First-principles data

Task: estimate the HISS result for a (010) slab of Au2Al (space group #36) (13.3 Å film).
Answer: computed energy band gap 0.00 eV
When bulk Au2Al (phase not stated) is measured, the band gap is 0 eV (metallic, no gap).

Task: estimate the PBEsol result for a magnesium-on-aluminum substitution in FeSi-type PtAl (6.25% Mg).
Answer: near-Fermi-level density of states (DOS, window half-width ≈ 0.4 eV) 0.282 states/eV per atom